{"compound": "CaSbF6", "space_group": "R-3", "method": "DFT-r2SCAN", "formation energy [eV per atom]": -2.99}
{"compound": "ScPO4", "space_group": "Cmcm", "method": "revTPSS", "remark": "doubtful: it includes the strain energy of another functional's geometry", "formation energy [eV per atom]": -2.85}
{"compound": "GaInLa3", "space_group": "Fmmm", "method": "DFT-HSE06", "remark": "doubtful: it includes the strain energy of another functional's geometry", "formation energy [eV per atom]": -0.55}
{"compound": "Nb2CuZn3", "space_group": "P63/mmc", "method": "r²SCAN+rVV10", "formation energy [eV per atom]": -0.17}